DFT results

hydroxylated (101) face of α-cristobalite SiO2 with 4.9 OH nm⁻² present as single silanols, band of the O-H stretch of weakly hydrogen-bonded OH bonded to Si (one mode per cell) at the reacting site before the step O-HfCl3* + H2 → O-HfHCl2* + HCl (earlier: HfCl4 binds at O-H and loses Cl as HCl), cell area 1.6 nm²
functional: PBEsol
remark: such values missed their lab check in r2SCAN+rVV10
ω_harm: 3578 cm^-1